DFT results

rev-vdW-DF2 predicts that gaseous Ti2(OiPr)6Cl2 in the saturated vapor over solid Ti2(OiPr)6Cl2 (molecular crystal, space group P43212, 4 formula units per primitive cell) (remark: this method missed its lab check on differences between like compounds; melting and decomposition are ignored; this method overstates metal-organics' vapor pressures, on average over tenfold; a very soft mode may overstate the entropy and pressure; this functional's sublimation energies depend on the pseudopotentials) has a gas-phase mole fraction at the 1 Torr saturation temperature of 2.3e-06. rev-vdW-DF2 gives gaseous ZrF4 in the saturated vapor over solid ZrF4 (framework structure, space group P42/m, 8 formula units per primitive cell) (remark: this method missed its lab check on differences between like compounds; melting and decomposition are ignored; this functional's sublimation energies depend on the pseudopotentials) a gas-phase mole fraction at the 1 Torr saturation temperature of 1. PBE0-D4//rev-vdW-DF2 predicts that gaseous GaC4H12NO in the saturated vapor over solid Ga2(C2H6NO)2(Me)4 (C2H6NO has SMILES CN(C)[O-]) (molecular crystal, space group P21/c, 2 formula units per primitive cell) (remark: the same calculation in rev-vdW-DF2 missed its lab check on differences between like compounds; melting and decomposition are ignored; this method overstates metal-organics' vapor pressures, on average over tenfold) has a gas-phase mole fraction at the 1 Torr saturation temperature of 1.5e-05. rev-vdW-DF2 gives gaseous Nb4Cl16F4 in the saturated vapor over solid Nb4Cl16F4 (molecular crystal, space group P-1, 1 formula unit per primitive cell) (remark: this method missed its lab check on differences between like compounds; melting and decomposition are ignored; this functional's sublimation energies depend on the pseudopotentials) a gas-phase mole fraction at the 1 Torr saturation temperature of 2e-08. r²SCAN+rVV10//rev-vdW-DF2 gives gaseous GaC6H13O3 in the saturated vapor over solid Ga2(C4H7O3)2(Me)4 (C4H7O3 has SMILES COC(=O)C(C)[O-]) (molecular crystal, space group P21/c, 2 formula units per primitive cell) (remark: the same calculation in rev-vdW-DF2 missed its lab check on differences between like compounds; melting and decomposition are ignored) a gas-phase mole fraction at the 1 Torr saturation temperature of 0.11. rev-vdW-DF2 predicts that gaseous Sn2(OiPr)2Cl2 in the saturated vapor over solid Sn2(OiPr)2Cl2 (molecular crystal, space group P21/c, 2 formula units per primitive cell) (remark: this method missed its lab check on differences between like compounds; melting and decomposition are ignored; this method overstates metal-organics' vapor pressures, on average over tenfold; the molecule's bonding changes as it leaves the crystal; this functional's sublimation energies depend on the pseudopotentials) has a gas-phase mole fraction at the 1 Torr saturation temperature of 1. r²SCAN+rVV10//rev-vdW-DF2 predicts that gaseous Al2(C6H11O)2Cl4 in the saturated vapor over solid Al2(C6H11O)2Cl4 (C6H11O has SMILES [O-]C1CCCCC1) (molecular crystal, space group P-1, 1 formula unit per primitive cell) (remark: the same calculation in rev-vdW-DF2 missed its lab check on differences between like compounds; melting and decomposition are ignored) has a gas-phase mole fraction at the 1 Torr saturation temperature of 1. r²SCAN-D4//rev-vdW-DF2 predicts that gaseous CuC7H12N3 in the saturated vapor over solid Cu2(C7H12N3)2 (C7H12N3 has SMILES C1CN=C2[N-]CCCN2C1) (molecular crystal, space group P21/c, 2 formula units per primitive cell) (remark: the same calculation in rev-vdW-DF2 missed its lab check on differences between like compounds; melting and decomposition are ignored; this method overstates metal-organics' vapor pressures, on average over tenfold; a very soft mode may overstate the entropy and pressure) has a gas-phase mole fraction at the 1 Torr saturation temperature of 3.1e-15. PBE0-D4//rev-vdW-DF2 gives gaseous In2Br6 in the saturated vapor over solid InBr3 (layered structure, space group C2/m, 2 formula units per primitive cell) (remark: the same calculation in rev-vdW-DF2 missed its lab check on differences between like compounds; melting and decomposition are ignored; the volume may be wrong, to judge by measurements) a gas-phase mole fraction at the 1 Torr saturation temperature of 0.36. r²SCAN-D4//rev-vdW-DF2 gives gaseous AlC6H16NO in the saturated vapor over solid Al2(C2H6NO)2(Et)4 (C2H6NO has SMILES NCC[O-]) (molecular crystal, space group P21/c, 2 formula units per primitive cell) (remark: the same calculation in rev-vdW-DF2 missed its lab check on differences between like compounds; melting and decomposition are ignored; this method overstates metal-organics' vapor pressures, on average over tenfold) a gas-phase mole fraction at the 1 Torr saturation temperature of 0.010. rev-vdW-DF2 predicts that gaseous ZnC11H27N3O in the saturated vapor over solid Zn2(C10H24N3O)2(Me)2 (C10H24N3O has SMILES CN(C)CC([O-])(CN(C)C)CN(C)C) (molecular crystal, space group P21/c, 2 formula units per primitive cell) (remark: this method missed its lab check on differences between like compounds; melting and decomposition are ignored; this method overstates metal-organics' vapor pressures, on average over tenfold; this functional's sublimation energies depend on the pseudopotentials) has a gas-phase mole fraction at the 1 Torr saturation temperature of 0.89. rev-vdW-DF2 gives gaseous W2Cl10 in the saturated vapor over solid W2Cl10 (molecular crystal, space group P-1, 1 formula unit per primitive cell, hypothetical packing copied from the Mo analogue) (remark: this method missed its lab check on differences between like compounds; melting and decomposition are ignored; the crystal's vibrations may need more k-points; the crystal's electronic state is unsure; this functional's sublimation energies depend on the pseudopotentials) a gas-phase mole fraction at the 1 Torr saturation temperature of 0.00051. rev-vdW-DF2 gives gaseous W2F8S2 in the saturated vapor over solid WSF4 (chain structure, space group Pca21, 8 formula units per primitive cell) (remark: this method missed its lab check on differences between like compounds; melting and decomposition are ignored; this functional's sublimation energies depend on the pseudopotentials) a gas-phase mole fraction at the 1 Torr saturation temperature of 0.00011. rev-vdW-DF2 gives gaseous AlC4H13N2 in the saturated vapor over solid Al2(C2H7N2)2(Me)4 (C2H7N2 has SMILES CN(C)[NH-]) (molecular crystal, space group P-1, 1 formula unit per primitive cell, hypothetical packing copied from the Ga analogue) (remark: this method missed its lab check on differences between like compounds; melting and decomposition are ignored; this method overstates metal-organics' vapor pressures, on average over tenfold; a very soft mode may overstate the entropy and pressure; this functional's sublimation energies depend on the pseudopotentials) a gas-phase mole fraction at the 1 Torr saturation temperature of 3.8e-09. r²SCAN+rVV10//rev-vdW-DF2 gives gaseous AlC6H13O3 in the saturated vapor over solid Al2(C4H7O3)2(Me)4 (C4H7O3 has SMILES COC(=O)C(C)[O-]) (molecular crystal, space group P21/c, 2 formula units per primitive cell, hypothetical packing copied from the Ga analogue) (remark: the same calculation in rev-vdW-DF2 missed its lab check on differences between like compounds; melting and decomposition are ignored) a gas-phase mole fraction at the 1 Torr saturation temperature of 0.047. rev-vdW-DF2 gives gaseous Os2(C5HF6N2)2(CO)6 in the saturated vapor over solid Os2(C5HF6N2)2(CO)6 (C5HF6N2 has SMILES FC(F)(F)c1cc(C(F)(F)F)[n-]n1) (molecular crystal, space group P-421m, 2 formula units per primitive cell) (remark: this method missed its lab check on differences between like compounds; melting and decomposition are ignored; this method overstates metal-organics' vapor pressures, on average over tenfold; this functional's sublimation energies depend on the pseudopotentials) a gas-phase mole fraction at the 1 Torr saturation temperature of 1.